Simulation summary

Ca3PtPd2Ni6 (C2/m), Au substituting for Ni, 1 in 18
functional: PBEsol
remark: doubtful: it relaxed to a cell whose proportions differ from the given one's by over 8%
DOS within ~0.4 eV of EF: 0.943 states/eV per atom
degree of spin polarisation around EF: -18.07 %
net spin magnetization integrated over the cell: 4.716 μB
largest atomic spin magnetic moment: 0.297 μB

Ti4Ga3 (Cmmm)
functional: HSE06
DOS within ~0.4 eV of EF: 0.350 states/eV per atom

Sr3Ca5 (R-3m), neutral calcium vacancy defect (site 1 of 3), supercell size: 32 atoms
functional: PBEsol
DOS within ~0.4 eV of EF: 1.259 states/eV per atom

SrNi2Ge (P63/mmc), neutral Ni-on-Ge antisite, 32-atom cell
functional: LDA
DOS within ~0.4 eV of EF: 0.672 states/eV per atom

Ge2Si5C (P3m1), silicon-site gallium (site 3 of 5), 20% Ga doping
functional: WC
DOS within ~0.4 eV of EF: 0.163 states/eV per atom

Nb6FeSn (Pm-3), tin-site lead, 1/4 substitution
functional: r2SCAN
remark: doubtful: the cells may be in different spin or electronic states, so their differences needn't come from the stated change
DOS within ~0.4 eV of EF: 0.930 states/eV per atom

MnFeGe (Pnma), Si substituting for Ge, 12.5% Si
functional: PBEsol
DOS within ~0.4 eV of EF: 0.592 states/eV per atom
degree of spin polarisation around EF: -42.52 %
net spin magnetization integrated over the cell: 38.67 μB
largest atomic spin magnetic moment: 2.930 μB

CrMn2Co (P4/mmm), neutral antisite manganese on the cobalt sublattice, supercell size: 32 atoms
functional: r2SCAN
remark: doubtful
DOS within ~0.4 eV of EF: 0.299 states/eV per atom
degree of spin polarisation around EF: 54.50 %
net spin magnetization integrated over the cell: 44.02 μB
largest atomic spin magnetic moment: 3.798 μB